Calculated properties

α-cristobalite SiO₂(101) slab with 4.9 single Si–OH groups per square nanometer of surface, reaction O-AlMe(OiPr)* + H2O2 → O-Al(OMe)(OiPr)* + H2O (oxidant's insertion; following O-H* + AlMe2(OiPr) → O-AlMe(OiPr)* + CH4; the grafted Al is bonded to one O and one OH of the surface), lateral cell size 1.63 nm² by transition-state theory on rev-vdW-DF2//r2SCAN+rVV10 (remark: not checked against measurements) => log_10 k(300 °C) for barrier crossing by the adsorbed reactant (k in s⁻¹) 4.2, log_10 k(400 °C) for barrier crossing by the adsorbed reactant (k in s⁻¹) 5.8